{"compound": "Cu–Ru pair (neutral atoms, isolated)", "system": "lowest state found, E(AB) − E(A) − E(B)", "method": "scalar-relativistic ωB97M-V", "remark": "not checked against measurements", "interaction energy (2.2 Å apart) [eV]": -1.658}
{"compound": "surface step CH3CH2OH* + Cl* → CH3CH2O* + HCl* on the (111) face of rhodium", "method": "harmonic transition-state theory on rev-vdW-DF2", "remark": "this method missed its lab check on barriers; a lower path, on which other bonds change too, may exist", "log10 of the forward rate constant in s⁻¹ (200 °C, per site at unit coverages)": -2.3, "log10 of the forward rate constant in s⁻¹ (300 °C, per site at unit coverages)": 0.6, "log10 of the forward rate constant in s⁻¹ (400 °C, per site at unit coverages)": 2.6, "log10 of the backward rate constant in s⁻¹ (300 °C, per site at unit coverages)": 9.5}
{"compound": "elementary step N2H4* → NH2NH* + H* over Ru(0001) in the presence of 1.3 adsorbed PhEt molecules per nm²", "system": "1.59 nm² cell, PhEt: ethylbenzene", "method": "RPBE//rev-vdW-DF2", "remark": "not checked against measurements", "reaction energy (each species adsorbed separately) [eV]": -0.66}
{"compound": "amorphous-phase InGaZnO4", "system": "In atom (with a share of the trapped electrons; neighbours O at 2.18, 2.18, 2.27 and 2.27 Å; H at 2.28 Å; nearest metal Zn at 2.86 Å; 1.87 Å from the defect) at an O vacancy holding one H (charge -1; as H on metal; the missing O was bonded to 1 In, 1 Ga and 1 Zn; nearest metals In at 1.9 Å, Ga at 2.1 Å, Zn at 2.1 Å, Ga at 2.8 Å and Ga at 3.2 Å)", "method": "LAK ΔSCF on r2SCAN geometries", "remark": "not checked against measurements; a learned potential made the glass; it may ionize in a larger cell; metals trap two of the electrons, and in HSE06 such forms are almost never as stable as charge +1; without the cell's charged background, about 0.2 eV higher per unit of positive charge", "core-level In 3d binding-energy shift (relative to its element's mean in the defect-free film) [eV]": -1.03}
{"compound": "transition state of the gas-phase reaction Si(CH3)3(N(CH3)2) + Si(OH)(NH2)3 → Si(CH3)3(OSi(NH2)3) + HN(CH3)2", "system": "singlet path; second reactant: a molecular model of a silanol on nitride; surface modeled: silicon nitride", "method": "ωB97X-D3(BJ)", "magnitude of the imaginary frequency [cm-1]": 165, "total Hirshfeld charge on the first reactant's atoms [e]": 0.30}
{"compound": "beta-Si3N4", "space_group": "P63/m", "system": "C on Si's site next to P on Si's site, charge 0, spin 1/2, about C1 symmetry, nucleus: N with 1 P at 1.54 Å and 1 Si at 1.66 Å, 2.51 Å from the atom with the most spin", "method": "HSE06", "net p spin on the atom (in its PAW sphere) [electrons]": 0.012}
{"compound": "dehydrated amorphous SiO2 with 1.4 free OH groups per nm² and strained, exposed Si atoms", "system": "reaction Si2H6 → SiH2(SiH3)* + H* (opening one of the surface's Si-O bonds), surface cell area 1.45 nm², p = 10 Pa", "method": "transition-state theory on rev-vdW-DF2//r2SCAN+rVV10", "remark": "this method missed its lab check on sticking probabilities; a lower, reacted state exists; one patch of a glass that a learned potential made; the slab has a lower form", "Arrhenius activation energy of the reaction from the adsorbed state (250 °C) [eV]": 0.42, "log10 of the rate constant of the reaction from the adsorbed state in s⁻¹ (250 °C)": 6.6, "log10 of the reverse rate constant in s⁻¹ (250 °C)": -1.9, "log10 of the forward rate per site in s⁻¹, ignoring the reverse reaction (250 °C)": -1.0}
{"compound": "PSG with a 1:8 P:Si atomic ratio (modeled as Si32P4O74)", "system": "one H2 molecule, energetically preferred site in one glass model, centered 2.94 Å from the nearest atom of the unperturbed network, closest approach H–O at 2.60 Å, guest at rest", "method": "r2SCAN+rVV10", "remark": "the glass is a bond-switching model", "harmonic wavenumber of the guest with the glass held still (highest mode) [cm-1]": 4360, "harmonic wavenumber of the guest with the glass held still (2nd highest mode) [cm-1]": 310, "harmonic wavenumber of the guest with the glass held still (3rd highest mode) [cm-1]": 280, "harmonic wavenumber of the guest with the glass held still (4th highest mode) [cm-1]": 200, "harmonic wavenumber of the guest with the glass held still (5th highest mode) [cm-1]": 130}
{"compound": "tetragonal (P42/nmc) HfO2 with Lu on 6.25% of the cation sites and Nb on 6.25% of the cation sites", "system": "stress-free, one quasi-random Hf28Lu2Nb2O64 cell", "method": "r2SCAN+rVV10", "remark": "the tetragonal cell is distorted, and is tetragonal only on average; the cell is held, and may deform if free", "effective polar phonon frequency [cm-1]": 187}
{"compound": "wurtzite AlN co-doped with Ga (4.17% of cation sites) and Y (4.17% of cation sites)", "system": "zero stress, one Al44Ga2Y2N48 special quasirandom structure (SQS)", "method": "r2SCAN", "remark": "not checked against measurements", "lattice constant a [Å]": 3.141, "lattice constant c [Å]": 5.018}
{"compound": "hydroxylated monoclinic HfO2(-111), with 2.3 terminal OH and 2.3 bridging OH per nm²", "system": "surface Hf atom (bonded to 6 O, and to F of the adsorbate; 1.5 Å below the adsorbate-free surface's top heavy atom; one of 2 alike) beside reacted F2 (split into 2 × F (on Hf)), coverage 0.76 per nm²", "method": "PBEsol ΔSCF on r2SCAN+rVV10 geometries", "remark": "its lab check passed, but had no case like this; its calibration, in a metal, may not carry over; other products may be lower; less sure for a transition metal in a compound", "core-level Hf 4f7/2 binding energy (from the vacuum level of the adsorbate-free surface, calibrated to one measured line) [eV]": 21.08}
{"compound": "a free-standing (101) film of 5 cation layers cut from tetragonal (P42/nmc) ZrO2", "system": "indexed on a 3.6 × 3.6 × 5.2 Å cell, bare", "method": "LDA on r2SCAN+rVV10 geometries", "remark": "not checked against measurements", "surface energy (mean of both faces) [J/m²]": 1.41, "energy relative to the bulk monoclinic (P21/c) phase [meV per cation]": 455.2, "energy of the crystal that it was cut from relative to the bulk monoclinic (P21/c) phase [meV per cation]": 54.7, "magnitude of the difference between its faces' vacuum levels [eV]": 0.00}